Simulation summary

| formula | system | functional | remark | ¹⁷O quadrupole coupling C_Q (eQV_zz/h) [MHz] | quadrupolar asymmetry parameter ηQ |
|---|---|---|---|---|---|
| low-density amorphous InGaZnO₄ (5.24 g/cm³) | O atom (bonded to 1 In, 1 Ga and 1 Zn; to 1 In, 1 Ga and 2 Zn without the defect; 3.34 Å from the defect) at interstitial H (charge +1; as a hydroxyl; nearest metals In at 2.6 Å, Zn at 2.6 Å, Ga at 2.7 Å, In at 2.8 Å and Zn at 2.8 Å) | DFT-r2SCAN | such values missed their lab check; a learned potential made the glass | 4.39 | 0.79 |